Computed values

Ag4GaSn [C2/m], neutral Ag vacancy (next to 7 Ag, 1 Ga and 4 Sn), 24-atom cell, from the pure elements; BEEF-vdW (remark: doubtful: it includes the strain energy of another functional's geometry); defect formation energy 0.01 eV
W3Ge [Pm-3n, cubic], neutral antisite Ge on the W sublattice (GeW), supercell of 32 atoms, under tungsten-rich conditions; r²SCAN; defect formation energy 0.91 eV
Ti6CN2O3 [P-1, triclinic], neutral vacant N site (VN), 36-atom supercell, elemental reference states; LDA (remark: doubtful: it includes the strain energy of another functional's geometry); defect formation energy 4.90 eV
TiMnIr2Co2Al2 [P-4m2, tetragonal], neutral antisite Ti on the Al sublattice (TiAl) (site 2 of 2), 32-atom supercell, elemental reference states; MACE-MPA-0 (machine-learned potential); defect formation energy 0.41 eV
Sr2CuO2ClI [I4mm, tetragonal], neutral antisite Cu on the Sr sublattice (CuSr) (site 2 of 2), 35-atom supercell, elemental reference states; r²SCAN; defect formation energy 6.80 eV
ScZnGaAl [Pmmm], neutral Sc vacancy, 32-atom cell, from the pure elements; r²SCAN; defect formation energy 2.85 eV
Mg3Ir2RhSn3 [P-62m, hexagonal], neutral vacant Ir site (VIr), 27-atom supercell, elemental reference states; SevenNet-0 (machine-learned potential); defect formation energy 1.00 eV
Ge2Si [C2, monoclinic], neutral vacant Ge site (VGe) (site 2 of 4), supercell of 24 atoms, under silicon-rich conditions; PBEsol; defect formation energy 2.36 eV
Y8Ge5Sn [I-4], neutral Ge vacancy (site 1 of 2), 28-atom cell, from the pure elements; r²SCAN; defect formation energy 3.45 eV
TiMoMn4 [F-43m, cubic], neutral antisite Ti on the Mo sublattice (TiMo), 24-atom supercell, elemental reference states; r²SCAN; defect formation energy -0.72 eV
Zn3Ga2Si3N8 [Cmm2, orthorhombic], neutral vacant N site (VN) (next to 1 Ga, 1 Si and 2 Zn), 32-atom supercell, elemental reference states; MACE-MPA-0+D3(BJ) (machine-learned potential); defect formation energy 2.48 eV
TaIr3Al2 [P4/mmm, tetragonal], neutral vacant Ir site (VIr) (13-fold site), 24-atom supercell, elemental reference states; HSE06 (remark: doubtful: it includes the strain energy of another functional's geometry); defect formation energy 3.28 eV
YRu2Ga2B [P4/mmm], neutral Ru-on-Ga antisite, 24-atom cell, from the pure elements; HSE06 (remark: doubtful: it includes the strain energy of another functional's geometry); defect formation energy 2.54 eV
Ag5In4 [P-1], neutral In vacancy (next to 9 Ag and 3 In), 36-atom cell, In-rich; r²SCAN; defect formation energy 0.50 eV
In2GaAl3P6 [Pm, monoclinic], neutral vacant P site (VP) (next to 3 Al and 1 Ga), 24-atom supercell, elemental reference states; PBEsol; defect formation energy 3.79 eV
Ta5W6Mo [Immm, orthorhombic], neutral antisite Ta on the W sublattice (TaW) (next to 1 Mo and 7 Ta), 24-atom supercell, elemental reference states; HSE06 (remark: doubtful: it includes the strain energy of another functional's geometry); defect formation energy 0.19 eV
MnPd3Ga2 [P4/mmm], neutral Mn-on-Ga antisite, 24-atom cell, from the pure elements; r²SCAN; defect formation energy -0.05 eV
Hf10Ge7 [P-31m, trigonal], neutral vacant Hf site (VHf) (site 2 of 3), supercell of 34 atoms, under germanium-rich conditions; PBEsol; defect formation energy 1.07 eV
GaAlTeSe [P3m1], neutral Al vacancy (site 3 of 4), 48-atom cell, from the pure elements; r2SCAN+D4 (remark: doubtful: it includes the strain energy of another functional's geometry); defect formation energy 2.28 eV
CsNa2Bi [R-3m], neutral Bi vacancy, 32-atom cell, from the pure elements; r2SCAN+rVV10 (remark: doubtful: it includes the strain energy of another functional's geometry); defect formation energy 3.00 eV
K6MnTe4 [P6_3mc, hexagonal], neutral antisite Mn on the Te sublattice (MnTe) (7-fold site), 44-atom supercell, elemental reference states; r²SCAN; defect formation energy 6.19 eV
GeSi5 [C2, monoclinic], neutral antisite Ge on the Si sublattice (GeSi) (site 1 of 6), supercell of 48 atoms, under germanium-rich conditions; HSE06 (remark: doubtful: it includes the strain energy of another functional's geometry); defect formation energy 0.02 eV
Hf5Ga6 [Cmmm], neutral Hf vacancy (site 2 of 3), 44-atom cell, Hf-rich; r²SCAN; defect formation energy 3.31 eV
SrMg5 [P4/mmm, tetragonal], neutral vacant Mg site (VMg) (site 2 of 3), supercell of 54 atoms, under magnesium-rich conditions; r2SCAN+SOC (remark: doubtful: it includes the strain energy of another functional's geometry); defect formation energy 0.66 eV